DFT results

Crystal	System	Theory	Remark	Result
indium zinc oxide (amorphous, 2 In per 1 Zn)	Zn atom (neighbours O at 1.97, 1.98 and 2.01 Å; H at 1.78 Å; nearest metal Zn at 3.00 Å; 1.78 Å from the defect) at an O vacancy with one H 2.7 Å away (charge -1; as H on metal; the missing O was bonded to 3 In and 1 Zn; the metals nearest to the vacant site are In at 1.5 Å, In at 2.1 Å, Zn at 2.2 Å, In at 2.4 Å and In at 3.7 Å)	r2SCAN ΔSCF	not checked against measurements; a learned potential made the glass; it may ionize in a larger cell; metals trap two of the electrons, and in HSE06 such forms are almost never as stable as charge +1; without the cell's charged background, about 0.2 eV higher per unit of positive charge	Zn 2p XPS binding energy shift vs. the mean over Zn atoms in the defect-free film 0.25 eV
HfO$_{2}$(001) (monoclinic, clean surface)	Zn atom (bonded to 2 C, and to 2 O of the surface) of intact adsorbed ZnEt2, areal coverage of 0.95 per square nanometer	HSE06 ΔSCF on r2SCAN+rVV10 geometries	not checked against measurements; the surface is metastable, as it has a lower form	chemical shift of the Zn 2p3/2 binding energy relative to Zn bonded to 2 C in gaseous ZnEt2 -1.52 eV